DFT results

With HSE06, we obtain for GaAl2P2As (space group Imm2, #44) a calculated smallest direct gap of 2.391 eV.
With r2SCAN, we obtain for layered hexagonal MgMoN2 (+1% uniaxial strain parallel to [0001]) an energy relative to the unstrained cell of 1.541 meV/atom and a uniaxial stress, positive in tension of 5.283 GPa.
Calculations on Y4Se3S3 (space group Pmc21) with r2SCAN yield a volume of 23.3 Å³/atom.
Calculations on Ge3Si5 (space group R3m) with PBEsol yield a formation energy of 0.02 eV/atom.